Computed values

With PBEsol+DMFT at 600 K, paramagnetic, we obtain for CaMn2P2 (P-3m1) (double counting: following, kelvin: 600) a DMFT band gap in the paramagnetic phase of 0.9 eV, a largest screened local moment along one axis from paramagnetic DMFT of 4.5 Bohr magnetons and a highest DMFT-calculated instantaneous local moment along the quantization axis of 4.55 Bohr magnetons.
With hybrid DFT (HSE06), we obtain for Cs3Ca2Br4Cl3 (I4/mmm) a theoretical minimum direct band gap of 6.04 eV.
Calculations on RhIr3S6 (R3) with DFT (r2SCAN) yield a bulk modulus B0 of 173 GPa.
Calculations on RbClO4 (I41/amd) with hybrid DFT (HSE06) yield a theoretical E_gap of 7.58 eV.
With DFT (r2SCAN), we obtain for MnCo2Ru (F-43m) a mean atomic volume of 12.6 A^3/atom.
With PBEsol, harmonic, we obtain for Ac3NS3 (R3c) a lowest non-acoustic phonon frequency at Γ using the PBEsol functional (negative values denote imaginary modes) of 56 cm⁻¹, a highest zone-centre vibrational frequency in PBEsol neglecting LO–TO splitting of 480 cm⁻¹, a PBEsol-calculated frequency of the lowest-lying cell-doubling phonon (negative for an unstable mode) of 34 cm⁻¹, a largest imaginary phonon frequency from PBEsol (shown as negative, 0 if none) of 0 cm⁻¹, an upper edge of the PBEsol phonon spectrum of 538 cm⁻¹ and an average phonon wavenumber in GGA-PBEsol of 182 cm⁻¹.
Calculations on Mn5N2 (I4/mmm) with DFT (r2SCAN) yield a ρ of 6.27 g cm⁻³, a cohesive energy of 4.07 eV/atom and a total density of states (TDOS) at EF of 0.346 per eV per atom. As measured, Mn5N2 (phase not stated) has a density of 6.21 g/cm³ (X-ray density).
Calculations on Ni7O8 (Fm-3m) with hybrid DFT (HSE06) yield a highest magnetic moment on any atom of 1.68 Bohr magnetons, a saturation magnetization of 0.00 T and a min(E_non-FM) − EFM of -101 meV per magnetic atom.
Calculations on Cr4Ni3PdAs4 (Pm) with DFT (r2SCAN) yield a theoretical E_gap of 0.00 eV.
With DFT (r2SCAN), we obtain for CoIrBeSi (F-43m) a magnetic moment of 0.00 μB/atom.
Calculations on KZnAuS2 (Cmme) with r2SCAN+rVV10 yield a mean atomic volume of 23.5 A^3/atom.
With DFT (r2SCAN), we obtain for ordered Mg0.8Cd0.2Te (R3m) a theoretical E_gap of 2.23 eV.
Calculations on CsLuSe2 (P63/mmc) with HSEsol yield a theoretical E_gap of 2.56 eV.
With DFT (r2SCAN), we obtain for ScTi4S5 (C2) a bulk modulus B0 of 137 GPa.
With r2SCAN+U, with Eu²⁺ and U = 5 eV, we obtain for EuBeF4 (I41/a) a position of the lowest unoccupied 4f level (r2SCAN+U) of 15.4 eV and a highest filled 4f level in r2SCAN+U of 4.5 eV.
With r2SCAN+rVV10, we obtain for CuZn(OH)3Cl (P21/m) a ρ of 3.65 g cm⁻³ and a cohesive energy of 3.68 eV/atom.